Crystal	Symmetry	System	Theory	Remark	Result
Cu2CdSiS3Se	Cm	-	DFT (r2SCAN)	-	lattice parameter a 7.821 angstrom; b lattice parameter 7.804 angstrom; c-axis lattice parameter 6.473 angstrom
Pd₃Au₂In₂Sn (112̄0)	R3m	film thickness 6.6 Å	DFT (r2SCAN)	doubtful	DOS within ~0.2 eV of E_F 0.506 states/eV per atom
CuAlSeS	Cc	-	DFT (PBEsol)	-	average ε_∞ 7.537; static refractive index n(0) averaged over directions 2.745
Sn₃GeS₃Se₅	P3m1	neutral selenium-site vacancy (V(Se)) (site 2 of 5), 48-atom cell, μ_i = μ_i(pure element)	rVV10	-	formation enthalpy 0.89 eV
La₂SnSe₅ (100)	Pbam	film thickness 12.1 Å	DFT-LDA	-	DOS within ~0.2 eV of E_F 0.128 states/eV per atom
LaY₂ScIn₄ (101̄0)	R3̄m	film thickness 7.6 Å	r²SCAN+SOC	-	vacuum work function 3.26 eV
In3Ga4AlN8	R3m	neutral In interstitial, 48-atom cell, from the pure elements	DFT-LDA	doubtful: it includes the strain energy of another functional's geometry	formation enthalpy 4.68 eV
Cs₅CuBi₂ (112̄0)	R3̄m	film thickness 16.1 Å	hybrid DFT (HSE06)	-	ionization energy 2.35 eV
Ba2SnTeS6	Pmn21	-	mBEEF	-	direction-averaged hole mass m_h (harmonic mean) 0.910 m₀; median optical excitation energy 4.473 eV
2H-VSe₂	-	2D form, thickness of 3 layers	rVV10	-	mean nearest-neighbour (NN) spacing 2.529 angstrom; out-of-plane distance between the outermost atoms 15.92 angstrom; mean layer spacing 6.349 angstrom
RbBrF₂ (112̄0)	R3̄m	film thickness 4.6 Å	DFT (PBEsol)	-	ionization energy 6.47 eV
Y₂SnN (101̄0)	P6₃/mmc	film thickness 15.1 Å	PET-OMat-S (machine-learned potential)	-	surface energy 1.07 J/m²